Simulation summary

## In3O4F (Cc, monoclinic)
r²SCAN results
5s-projected electron count per In site in the occupied bands: 0.5
centre of gravity of the occupied In 5s states with respect to the top of the valence band: -4.51 eV
5p-projected electron count per In site in the occupied bands: 0.7
centre of gravity of the occupied In 5p states with respect to the top of the valence band: -2.85 eV
2p-projected electron count per O site in the occupied bands: 4.9
centre of gravity of the occupied O 2p states with respect to the top of the valence band: -1.64 eV

## Sn2InAuBa (I4mm, tetragonal)
r²SCAN results
5p-projected electron count per In site in the occupied bands: 2.4
occupied In 5p band centre relative to E_F: -3.09 eV
5s-projected electron count per Sn site in the occupied bands: 1.6
occupied Sn 5s band centre relative to E_F: -7.10 eV
5p-projected electron count per Sn site in the occupied bands: 2.9
occupied Sn 5p band centre relative to E_F: -2.88 eV

## In2Pd4LaBa (P-6m2, hexagonal)
r²SCAN results
5p-projected electron count per Ba site in the occupied bands: 6.0
occupied Ba 5p band centre relative to E_F: -13.77 eV
5d-projected electron count per La site in the occupied bands: 2.0
occupied La 5d band centre relative to E_F: -2.54 eV
4f-projected electron count per La site in the occupied bands: 0.2
occupied La 4f band centre relative to E_F: -2.46 eV

## FeMgYLa2 (P4/mmm, tetragonal)
r²SCAN results
5d-projected electron count per La site in the occupied bands: 2.6
occupied La 5d band centre relative to E_F: -1.54 eV
4f-projected electron count per La site in the occupied bands: 0.2
occupied La 4f band centre relative to E_F: -1.01 eV
4d-projected electron count per Y site in the occupied bands: 1.9
occupied Y 4d band centre relative to E_F: -1.26 eV